First-principles data

[r2SCAN] Ca2AuZn5 (Cmcm): number of electrons in occupied 5d states per Au atom = 9.8, Au 5d-band center vs. E_F (occupied states) = -4.72 eV, number of electrons in occupied 3d states per Zn atom = 10, Zn 3d-band center vs. E_F (occupied states) = -7.49 eV
[r2SCAN] HfTa₂Rh₅ (Pbam, No. 55): Drude plasma energy ħΩ_p = 2.60 eV, root-mean-square Fermi velocity = 2.24 ×10⁵ m/s, product of electrical resistivity ρ and carrier mean free path λ = 18.5 ×10⁻¹⁶ Ω m², plasma frequency along the direction where it is lowest = 2.18 eV, largest principal plasma frequency = 3.07 eV, resistivity scaling figure of merit ρλ for the best axis = 13.2 ×10⁻¹⁶ Ω m²